DFT results

Formula	Symmetry	Theory	Density of states within about 0.2 eV of the Fermi energy [states/eV per atom]
tetragonal KYMo2O6	P4/mmm	DFT (PBEsol)	0.357